Calculated properties

BH2 adsorbed on Ru(0001) with an Cl precoverage of 5.9 nm⁻², 1.02 nm² cell by rev-vdW-DF2 -> nearest surface Ru distance from adsorbate B 2.12 Å, nearest surface Ru distance from adsorbate H 1.72 Å, length of the longest B-H bond within the adsorbed species 1.40 Å